First-principles data

1. La$_2$O$_2$(O$_2$) in Amm2, No. 38: r2SCAN meta-GGA mean Bader basin volume (La) 18.7 Å³, mean Bader basin volume (O) 13.9 Å³
2. Sr$_2$NiPt$_4$Sb$_3$ in P$\bar{4}$m2, No. 115: r2SCAN meta-GGA mean Bader basin volume (Sr) 18.6 Å³, mean Bader basin volume (Ni) 15.0 Å³, mean Bader basin volume (Pt) 25.3 Å³, mean Bader basin volume (Sb) 22.2 Å³
3. Sc6PSe2S3 in C2/m: r2SCAN meta-GGA mean Bader basin volume (Sc) 11.0 Å³, mean Bader basin volume (P) 27.0 Å³, mean Bader basin volume (Se) 28.3 Å³, mean Bader basin volume (S) 25.3 Å³
4. Mn3SeI7 in P3m1: r2SCAN+U+rVV10 mean Bader basin volume (Mn) 12.6 Å³, mean Bader basin volume (Se) 31.9 Å³, mean Bader basin volume (I) 40.4 Å³
5. ordered Mg$_{0.5}$Zn$_{0.5}$Ga$_3$ in P4/mmm, No. 123: r2SCAN meta-GGA mean Bader basin volume (Mg) 6.3 Å³, mean Bader basin volume (Zn) 15.2 Å³, mean Bader basin volume (Ga) 19.6 Å³
6. Cr$_4$Ni in Fmmm, No. 69: r2SCAN meta-GGA mean Bader basin volume (Cr) 12.4 Å³, mean Bader basin volume (Ni) 12.8 Å³
7. Ti5Ir6Ga in Immm: r2SCAN meta-GGA mean Bader basin volume (Ti) 8.9 Å³, mean Bader basin volume (Ir) 20.2 Å³, mean Bader basin volume (Ga) 10.6 Å³
8. PbS in P6$_3$/mmc, No. 194: r2SCAN+rVV10 mean Bader basin volume (Pb) 28.7 Å³, mean Bader basin volume (S) 33.6 Å³
9. C12H9FN2O in Cc: r2SCAN+rVV10 mean Bader basin volume (C) 10.1 Å³, mean Bader basin volume (H) 5.8 Å³, mean Bader basin volume (O) 17.9 Å³, mean Bader basin volume (N) 14.3 Å³, mean Bader basin volume (F) 16.1 Å³
10. Nb$_3$MnRh$_4$ in Pmma, No. 51: r2SCAN meta-GGA mean Bader basin volume (Nb) 13.4 Å³, mean Bader basin volume (Mn) 11.3 Å³, mean Bader basin volume (Rh) 17.6 Å³
11. orthorhombic ReF$_6$: r2SCAN+rVV10 mean Bader basin volume (Re) 8.8 Å³, mean Bader basin volume (F) 14.1 Å³
12. Tl$_3$VSb$_3$Se$_8$ in R$\bar{3}$m, No. 166: r2SCAN+rVV10 mean Bader basin volume (Tl) 30.0 Å³, mean Bader basin volume (V) 11.2 Å³, mean Bader basin volume (Sb) 21.6 Å³, mean Bader basin volume (Se) 30.8 Å³
13. CrSe$_3$ in P2$_1$/m, No. 11: r2SCAN+rVV10 mean Bader basin volume (Cr) 10.5 Å³, mean Bader basin volume (Se) 26.8 Å³
14. Hf$_3$NbZn$_{12}$ in P4/mmm, No. 123: r2SCAN meta-GGA mean Bader basin volume (Hf) 14.8 Å³, mean Bader basin volume (Nb) 15.8 Å³, mean Bader basin volume (Zn) 15.9 Å³
15. NbTcSi in P$\bar{6}$2m, No. 189: r2SCAN meta-GGA mean Bader basin volume (Nb) 13.3 Å³, mean Bader basin volume (Tc) 16.7 Å³, mean Bader basin volume (Si) 14.2 Å³
16. Sr$_3$Ag$_3$Zn$_2$ in Cmcm, No. 63: r2SCAN meta-GGA mean Bader basin volume (Sr) 21.7 Å³, mean Bader basin volume (Ag) 32.8 Å³, mean Bader basin volume (Zn) 23.9 Å³